First-principles data

GaAs (gallium arsenide), W interstitial, charge +3, spin 3/2, about Td symmetry, nucleus: Ga with 4 As at 2.43 to 2.51 Å, 4.73 Å from the atom with the most spin, mean of 12 alike; HSE06 hybrid DFT (remark: the isotropic part lacks core polarization); ⁶⁹Ga isotropic hyperfine coupling: 2.21 MHz; ⁶⁹Ga anisotropic hyperfine parameter b (A∥ = a + 2b): 0.37 MHz
GaN (gallium nitride), Li-for-Ga substitution complexed with a P-for-N substitution, charge +1, spin 1/2, about C1 symmetry, nucleus: Ga with 4 N at 1.93 to 1.99 Å, 3.01 Å from the atom with the most spin; PBEsol on HSE06 geometries (remark: this charge is never the stable one; rough, as it's sensitive to the k-mesh; the isotropic part lacks core polarization); ⁶⁹Ga isotropic hyperfine coupling: 26.1 MHz; ⁶⁹Ga anisotropic hyperfine parameter b (A∥ = a + 2b): 1.97 MHz
GaP (gallium phosphide), P vacancy complexed with a H interstitial, charge +1, spin 1/2, about Cs symmetry, nucleus: Ga with 1 H at 1.60 Å and 3 P at 2.35 to 2.36 Å, 3.91 Å from the atom with the most spin; r²SCAN on HSE06 geometries (remark: this charge is never the stable one; the isotropic part lacks core polarization; in a test radical the isotropic part was over 25% off the all-electron value); ⁶⁹Ga isotropic hyperfine coupling: 421 MHz; ⁶⁹Ga anisotropic hyperfine parameter b (A∥ = a + 2b): 18.0 MHz
monoclinic Ga₂O₃, In-for-Ga substitution complexed with a Ga vacancy, charge -2, spin 1/2, on the Ga site with 4 O at a mean 1.84 Å and the Ga site with 6 O at a mean 2.00 Å, about Cs symmetry, nucleus: Ga with 6 O at 1.91 to 2.11 Å, 1.97 Å from the atom with the most spin, mean of 2 alike; PBEsol on HSE06 geometries (remark: the isotropic part lacks core polarization); ⁶⁹Ga isotropic hyperfine coupling: -91.6 MHz; ⁶⁹Ga anisotropic hyperfine parameter b (A∥ = a + 2b): -0.32 MHz